## Li3TaO4(001) on top of MnO2(110)
r2SCAN+rVV10 results
ideal work of separation (W_sep): 1.28 J m⁻²
minimum distance across the interface d_min: 1.84 Å
dipole potential step across the interface: -1.39 eV

## Sr2Si(001) on top of cubic GeTe(100)
r2SCAN+rVV10 results
ideal work of separation (W_sep): 1.21 J m⁻²
minimum distance across the interface d_min: 2.41 Å
dipole potential step across the interface: -1.75 eV